Simulation summary

r2SCAN meta-GGA gives an In atom (bonded to 5 O; 2.43 Å from the defect) at an O vacancy (charge +2; the missing O was bonded to 3 In and 1 Zn; nearest metals Zn at 2.1 Å, In at 2.4 Å, In at 2.5 Å, In at 3.0 Å and Zn at 3.7 Å) in indium zinc oxide (amorphous, 2 In per 1 Zn) (remark: such values missed their lab check, which had only other elements; a learned potential made the glass; includes a lasting rearrangement of the glass) a quadrupole coupling C_Q of ¹¹⁵In of 298 MHz and a field-gradient asymmetry η of 0.44.

LAK on r2SCAN geometries gives an In atom (bonded to 6 O; 3.97 Å from the defect) at interstitial H (charge -1; as H on metal; nearest metals In at 1.8 Å, In at 2.3 Å, In at 2.5 Å, In at 3.1 Å and In at 3.1 Å) in indium zinc oxide (amorphous, 5 In per 1 Zn) (remark: such values missed their lab check, which had only other elements; a learned potential made the glass; usually not the lowest form at this charge; includes a lasting rearrangement of the glass) a quadrupole coupling C_Q of ¹¹⁵In of 309 MHz.

LAK on r2SCAN geometries gives an In atom (with a share of the trapped electrons; neighbours O at 2.09, 2.15, 2.16 and 2.45 Å; nearest metal Ga at 2.54 Å; 2.69 Å from the defect) at an O vacancy holding one H (charge -1; as H on metal; the missing O was bonded to 3 In and 1 Ga; nearest metals Ga at 1.8 Å, In at 2.2 Å, In at 2.4 Å, In at 2.7 Å and Ga at 2.8 Å) in indium gallium oxide (amorphous, 1 In per 2 Ga) (remark: such values missed their lab check, which had only other elements; a learned potential made the glass; metals trap two of the electrons, and in HSE06 such forms are almost never as stable as charge +1; includes a lasting rearrangement of the glass) a quadrupole coupling C_Q of ¹¹⁵In of -496 MHz and a field-gradient asymmetry η of 0.23.

HSE06 on r2SCAN geometries gives an In atom (bonded to 6 O; 3.73 Å from the defect) at an O vacancy with one H 3.5 Å away (charge -1; as H on metal; the missing O was bonded to 2 In and 1 Ga; the metals nearest to the vacant site are In at 1.7 Å, In at 1.8 Å, In at 2.1 Å, In at 3.0 Å and In at 3.6 Å) in amorphous In-Ga-Zn oxide (In:Ga:Zn = 4:1:1) (remark: such values missed their lab check, which had only other elements; a learned potential made the glass; it may ionize in a larger cell; metals trap two of the electrons, and in HSE06 such forms are almost never as stable as charge +1) a quadrupole coupling C_Q of ¹¹⁵In of -141 MHz.

r2SCAN meta-GGA predicts that an In atom (bonded to 6 O at 2.15 to 2.41 Å) in amorphous In-Ga-Zn-O (In:Ga:Zn = 3:1:1) (quenched structure 7, no defects) (remark: such values missed their lab check, which had only other elements; a learned potential made the glass) has a quadrupole coupling C_Q of ¹¹⁵In of 189 MHz and a field-gradient asymmetry η of 0.73.

HSE06 on r2SCAN geometries predicts that an In atom (bonded to 7 O; to 6 O without the defect; 3.96 Å from the defect) at an O vacancy (charge 0; the missing O was bonded to 2 In and 2 Ga; nearest metals In at 1.8 Å, Ga at 1.8 Å, In at 2.1 Å, Ga at 2.3 Å and Ga at 3.7 Å) in indium gallium oxide (amorphous, 2 In per 1 Ga) (remark: such values missed their lab check, which had only other elements; a learned potential made the glass) has a quadrupole coupling C_Q of ¹¹⁵In of -184 MHz.

r2SCAN meta-GGA predicts that an In atom (bonded to 5 O at 2.02 to 2.23 Å) in indium zinc oxide (amorphous, 1 In per 1 Zn) (quenched structure 6, no defects) (remark: such values missed their lab check, which had only other elements; a learned potential made the glass) has a quadrupole coupling C_Q of ¹¹⁵In of -326 MHz and a field-gradient asymmetry η of 0.46.

HSE06 on r2SCAN geometries predicts that an In atom (bonded to 5 O; 2.83 Å from the defect) at interstitial H (charge -1; as a hydroxyl; nearest metals In at 2.5 Å, In at 2.6 Å, In at 2.8 Å, In at 2.9 Å and In at 3.0 Å) in In$_{2}$O$_{3}$ in the amorphous state (remark: such values missed their lab check, which had only other elements; a learned potential made the glass; it may ionize in a larger cell; metals trap two of the electrons, and in HSE06 such forms are almost never as stable as charge +1; includes a lasting rearrangement of the glass) has a quadrupole coupling C_Q of ¹¹⁵In of -282 MHz.

HSE06 on r2SCAN geometries gives an In atom (bonded to 6 O; 3.68 Å from the defect) at an O vacancy holding two H (charge 0; as two H on metals; the missing O was bonded to 3 In and 1 Ga; nearest metals In at 2.1 Å, Ga at 2.2 Å, In at 2.4 Å, In at 2.4 Å and Ga at 3.7 Å) in amorphous In-Ga-Zn-O (In:Ga:Zn = 3:2:1) (remark: such values missed their lab check, which had only other elements; a learned potential made the glass) a quadrupole coupling C_Q of ¹¹⁵In of -174 MHz.